Simulation summary

BaIrGe (space group P4/nmm) | LDA | electronic DOS in a window of about ±0.2 eV centered on the Fermi energy: 0.607 states/eV per atom
Ir₂Rh (101) (space group P4/mmm), 10.5 Å thick film | r2SCAN+SOC | electronic DOS in a window of about ±0.2 eV centered on the Fermi energy: 1.138 states/eV per atom
CrIr (space group Pmma), (100) surface, 10.4 Å film | PBEsol | electronic DOS in a window of about ±0.2 eV centered on the Fermi energy: 1.066 states/eV per atom
Zr₃C₂N, (101̄0)-oriented slab, t_film ≈ 8 Å, surface ∥ parent {211}_cubic | r²SCAN | electronic DOS in a window of about ±0.2 eV centered on the Fermi energy: 0.578 states/eV per atom
Ta2Mo3 (space group R-3m), (0001) surface, 9.3 Å film | PBEsol | electronic DOS in a window of about ±0.2 eV centered on the Fermi energy: 1.087 states/eV per atom
Mo (001) (space group Pm3̄n), 10.6 Å thick film | r²SCAN | electronic DOS in a window of about ±0.2 eV centered on the Fermi energy: 0.814 states/eV per atom
CoAu₂AgIn (space group P3m1) | r2SCAN+rVV10 | electronic DOS in a window of about ±0.2 eV centered on the Fermi energy: 0.374 states/eV per atom | degree of spin polarisation around EF: -22.08 % | largest local magnetic moment (spin contribution): 1.991 Bohr magnetons
Zr₅TaZn₄ (space group P4/mmm) | BEEF-vdW | electronic DOS in a window of about ±0.2 eV centered on the Fermi energy: 0.732 states/eV per atom
MgLaCu₂Ga₂ (101̄0) (space group P3̄m1), 11.0 Å thick film | PBEsol | electronic DOS in a window of about ±0.2 eV centered on the Fermi energy: 0.660 states/eV per atom
CuAl₄ (0001) (space group R3̄m), 11.1 Å thick film | r²SCAN | electronic DOS in a window of about ±0.2 eV centered on the Fermi energy: 0.316 states/eV per atom
Ba₂Au₆Ge₃ (101̄0) (space group P6̄2m), 13.6 Å thick film | r2SCAN+SOC (remark: doubtful) | electronic DOS in a window of about ±0.2 eV centered on the Fermi energy: 0.397 states/eV per atom
MgNiP (100) (space group P4/nmm), 5.6 Å thick film | r²SCAN | electronic DOS in a window of about ±0.2 eV centered on the Fermi energy: 0.597 states/eV per atom
SrPd₂Sb (001) (space group Pnma), 9.5 Å thick film | HSE06 | electronic DOS in a window of about ±0.2 eV centered on the Fermi energy: 0.352 states/eV per atom
Cu₃Si (0001) (space group P6₃/mmc), 4.1 Å thick film | HSEsol (remark: doubtful) | electronic DOS in a window of about ±0.2 eV centered on the Fermi energy: 0.300 states/eV per atom
Ru₃Pt₂Ag (010) (space group Cm), 6.8 Å thick film | PBEsol | electronic DOS in a window of about ±0.2 eV centered on the Fermi energy: 1.439 states/eV per atom
Zr4PtCu (space group I422), (100) surface, 13.3 Å film | r2SCAN+SOC | electronic DOS in a window of about ±0.2 eV centered on the Fermi energy: 1.096 states/eV per atom
NdIrP (space group I41md) | BLYP+U | electronic DOS in a window of about ±0.2 eV centered on the Fermi energy: 0.569 states/eV per atom | degree of spin polarisation around EF: 6.15 % | largest local magnetic moment (spin contribution): 2.869 Bohr magnetons
Sn₂SSe₂Te (110) (space group Imm2), 16.3 Å thick film | N12 | electronic DOS in a window of about ±0.2 eV centered on the Fermi energy: 0.231 states/eV per atom
TaSn₂S₆ (space group C2/m), isolated sheet, N = 2 layers | r2SCAN+D3(BJ) | electronic DOS in a window of about ±0.2 eV centered on the Fermi energy: 0.174 states/eV per atom
ScHfCu (space group P4/nmm) | WC | electronic DOS in a window of about ±0.2 eV centered on the Fermi energy: 1.269 states/eV per atom
ZrAgZn₂ (space group Fm3̄m) | HSE06 | electronic DOS in a window of about ±0.2 eV centered on the Fermi energy: 0.359 states/eV per atom | average electron speed at the Fermi level: 6.532 10⁵ m/s
Au2Cu (space group P-62m), (10-10) surface, 6.5 Å film | r²SCAN | electronic DOS in a window of about ±0.2 eV centered on the Fermi energy: 0.307 states/eV per atom
La₃RhAl₃Ge₂ (space group P6̄2m) | HSE06 | electronic DOS in a window of about ±0.2 eV centered on the Fermi energy: 0.225 states/eV per atom
Au₃InGaSb (001) (space group P2₁/m), 8.1 Å thick film | HSE06 | electronic DOS in a window of about ±0.2 eV centered on the Fermi energy: 0.256 states/eV per atom
h-W₂N₃, isolated sheet, N = 3 layers | vdW-DF3-opt2 | electronic DOS in a window of about ±0.2 eV centered on the Fermi energy: 0.404 states/eV per atom
Sc₃RuPt₂ (101̄0) (space group P3̄m1), 15.8 Å thick film | HSE06 | electronic DOS in a window of about ±0.2 eV centered on the Fermi energy: 0.428 states/eV per atom
Nb4Ru5Zn (space group P4/mmm), (110) surface, 4.4 Å film | vdW-DF2 (remark: doubtful) | electronic DOS in a window of about ±0.2 eV centered on the Fermi energy: 0.882 states/eV per atom
AuCu₂Zn (110) (space group Pmmm), 4.4 Å thick film | r²SCAN (remark: doubtful) | electronic DOS in a window of about ±0.2 eV centered on the Fermi energy: 0.356 states/eV per atom
Ba₂In₂Bi₂P (010) (space group C2/m), 8.6 Å thick film | HSE06 | electronic DOS in a window of about ±0.2 eV centered on the Fermi energy: 0.050 states/eV per atom
TiV₂NiSi₂ (space group R3̄m) | HSE06 | electronic DOS in a window of about ±0.2 eV centered on the Fermi energy: 0.438 states/eV per atom
Ti₄MoIr₅ (110) (space group P4/mmm), 6.1 Å thick film | PBEsol | electronic DOS in a window of about ±0.2 eV centered on the Fermi energy: 0.995 states/eV per atom
CoNi₃ (101̄0) (space group R3̄m), 4.9 Å thick film | HSE06 (remark: doubtful: the cells may be in different spin or electronic states, so their differences needn't come from the stated change) | electronic DOS in a window of about ±0.2 eV centered on the Fermi energy: 0.278 states/eV per atom | degree of spin polarisation around EF: -7.27 % | largest local magnetic moment (spin contribution): 2.208 Bohr magnetons